When the reaction Ge-O-H* + AlMe3 → Ge-O-AlMe2* + CH4 (next cycle's ligand exchange; following O-H* + GeCl4 → O-GeCl3* + HCl and then O-GeCl3* + H2O → O-GeCl2(OH)* + HCl and then O-GeCl2(OH)* + H2O → O-GeCl(OH)2* + HCl and then O-GeCl(OH)2* + H2O → O-Ge(OH)3* + HCl; the grafted Ge is bonded to one O of the surface) on α-cristobalite SiO2(101) with 4.9 single silanols per nm² (1.63 nm² cell) is calculated with r2SCAN+rVV10 (remark: not checked against measurements), the reactant E_ad (negative for exothermic adsorption) is -1.24 eV, the E(separated products) − E(separated reactants) is -2.00 eV, the reaction energy from separated reactants to separated products at the most favorable site found is -2.67 eV, the pre-desorption reaction energy E_rxn (vs. separated reactants) is -2.33 eV and the E_des of the gas-phase product is 0.32 eV.
When the etch step (*N)Si(OH)3 + H2O(g) → *NH + Si(OH)4(g) (H2O breaking the last Si-N back bond; once the site has reacted with 2 H2O) on amorphous Si₃N₄ functionalized with NH₂ (4.3/nm²) and NH (4.3/nm²) (at the Si that starts bonded to O at 1.62, O at 1.64, O at 1.64 and N at 1.75 Å, whose 1.75 Å bond breaks, 1.16 nm² cell) is calculated with HSE06-D3(BJ)//r2SCAN+rVV10 (remark: not checked against measurements; one patch of a glass that a learned potential made; one site of one small amorphous model; the surface is metastable, as it has a lower form), the initial-state adsorption energy E_ad (negative for binding) is -0.58 eV.
When the reaction S-H* + InMe3 → S-InMe2* + CH4 (first ligand exchange) on Ge(100)-2×1 covered by SH and H (one each per dimer), same-side SH arrangement along the dimer row (1.28 nm² cell) is calculated with RPBE//r2SCAN+rVV10 (remark: not checked against measurements), the pre-reaction adsorption energy, negative when bound is 0.22 eV, the energy of reaction between isolated reactants and isolated products is -1.54 eV, the pre-desorption reaction energy, from separated reactants to adsorbed products is -1.45 eV and the desorption energy of the gas-phase product is -0.09 eV.